Computed values

At the r2SCAN meta-GGA level, In substituting for Sn in Sc4RuRh2Sn [R-3m] (1 in 4) shows an a of 4.634 Å, a c lattice constant of 23.11 Å, an average distance from the impurity site to the 14 nearest atoms of 3.100 Å and a ΔV/V (per-atom volumes) of -0.111 %.
At the PET-OMat-S (machine-learned potential) level, a neutral vacancy on the Co sublattice in Sc<sub>3</sub>CoIn<sub>2</sub> [P4/mmm, tetragonal] (24-atom cell, from the pure elements) shows an E<sub>f</sub> of 1.23 eV.
According to r2SCAN+SOC, an In<sub>2</sub>Te(0001) slab [P-3m1, trigonal] (5.5 Å film) has a CBM depth below vacuum of 3.47 eV.
At the DFT-LDA level, NbRhAu [I4mm, tetragonal] shows a density of states N(E) averaged over approximately E<sub>F</sub> ± 0.2 eV of 0.649 states/eV per atom and an avg. Fermi velocity v<sub>F</sub> of 3.466 10⁵ m/s.
According to r2SCAN meta-GGA, a LiBaP(11-20) slab [P6<sub>3</sub>/mmc, hexagonal] (9.0 Å film) has a CBM depth below vacuum of 1.79 eV.
At the r2SCAN meta-GGA level, an As-for-P substitution in LaPt<sub>2</sub>SnP [Cmme, orthorhombic] (1 in 6) shows an a of 6.408 Å, a unit-cell edge length b of 6.404 Å, a c lattice constant of 10.05 Å, an average distance from the impurity site to the 4 nearest atoms of 2.548 Å and a ΔV/V (per-atom volumes) of 0.760 %.
At the HSE06 hybrid DFT level, a (101) slab of Br1 Cl2 Rb1 Sr1 [P4/mbm, tetragonal] (thickness t = 4.7 Å) shows a γ<sub>surf</sub> of 0.24 J m-2.
At the HSE06 hybrid DFT level, a CoAg<sub>2</sub>Al<sub>2</sub>(11-20) slab [R3m, rhombohedral] (7.0 Å film) shows a density of states N(E) averaged over approximately E<sub>F</sub> ± 0.2 eV of 0.258 states/eV per atom, a spin polarization ratio near the Fermi energy of -0.55 % and a largest on-site spin moment of 1.994 μ_B.
At the HSE06 hybrid DFT level, BaCuSbTe<sub>3</sub> [P2<sub>1</sub>/m, monoclinic] shows a m<sub>e</sub>* of 0.21 m0.
At the HSE06 hybrid DFT level, a neutral vacancy on the N sublattice (next to 1 Al) in In<sub>3</sub>Al<sub>3</sub>N<sub>4</sub>P<sub>2</sub> [P1, triclinic] (24-atom cell, from the pure elements) (remark: doubtful: it includes the strain energy of another functional's geometry) shows an E<sub>f</sub> of 2.53 eV.
According to r2SCAN meta-GGA, a Th<sub>2</sub>Ge(1 0 1) slab [I4/mcm, tetragonal] (11.6 Å film) has an E<sub>vac</sub> − E<sub>F</sub> of 2.93 eV.
At the r2SCAN+D3(BJ) level, a neutral vacancy on the Hf sublattice (site 3 of 3) in Hf<sub>3</sub>Ti<sub>2</sub>S<sub>2</sub>Se<sub>8</sub> [P3m1, trigonal] (45-atom cell) shows an average outward displacement of the defect's nearest neighbors of 0.419 Å and a maximum host-atom displacement Δr<sub>max</sub> of 0.867 Å.
According to HSE06 hybrid DFT, a TaMo(1 0 0) slab [C2/m, monoclinic] (4.0 Å film) (remark: doubtful: it includes the strain energy of another functional's geometry) has a γ<sub>surf</sub> of 3.20 J m-2.
At the GGA-PBEsol level, a N-for-O substitution in a sheet of nickel dioxide (1 in 24) shows a total magnetic moment per cell of 1 μ_B and a largest on-site spin moment of 0.385 μ_B.
According to r2SCAN meta-GGA, neutral H at an interstitial site in BaHfSe<sub>3</sub> [Cmcm, orthorhombic] (30-atom cell, from the pure elements) has an E<sub>f</sub> of 1.05 eV.
At the PET-OMat-S (machine-learned potential) level, Ir<sub>4</sub>Ni [R-3m, rhombohedral] shows an elastic stiffness c44 of 157.6 GPa, a ν<sub>VRH</sub> of 0.252, a v<sub>L</sub> (polycrystal) of 5.231 km s⁻¹, a polycrystalline shear wave velocity of 3.011 km s⁻¹ and a Debye temperature from elastic constants of 414.1 K.
According to HSE06 hybrid DFT, FeCo6Ga3 [P21/m] has a net magnetic moment μ of 1.24 μB/atom.
At the r2SCAN meta-GGA level, a P-for-Se substitution (site 5 of 7) in Y<sub>4</sub>ScSe<sub>7</sub> [Cm, monoclinic] (1 in 21) shows an a of 13.16 Å, a unit-cell edge length b of 3.936 Å, a c lattice constant of 12.06 Å, an average distance from the impurity site to the 5 nearest atoms of 2.803 Å and a ΔV/V (per-atom volumes) of 0.068 %.
According to r2SCAN meta-GGA, Cl substituting for Br (next to 1 Pd) in Cs2PdHgBr6 [I4/mmm] (1 in 24) has a theoretical max. energy gap near E<sub>F</sub> of 1.166 eV and a theoretical HOMO-LUMO gap of 1.166 eV.
According to r2SCAN meta-GGA, the (11-20) surface of HgZn3Se4 [P3m1] (4.1 Å film) has a CBM depth below vacuum of 3.53 eV.
According to GGA-PBEsol, a neutral Cr vacancy in NaLi2CrO4 [I-42m] (32-atom cell, from the pure elements) (remark: doubtful) has an E<sub>f</sub> of 11.10 eV.
According to GGA-PBEsol, Ca<sub>3</sub>MgSO<sub>3</sub> [Amm2, orthorhombic] has an average high-frequency dielectric constant of 4.333 and an orientationally averaged refractive index in the long-wavelength limit of 2.082.
According to r2SCAN meta-GGA, a WRhPtNi(1 0 0) slab [I-4m2, tetragonal] (9.5 Å film) has a γ<sub>surf</sub> of 2.95 J m-2.
At the r2SCAN meta-GGA level, Ba<sub>2</sub>Ru<sub>2</sub>AsP [Imma, orthorhombic] shows an E<sub>f</sub> of -0.88 eV/atom.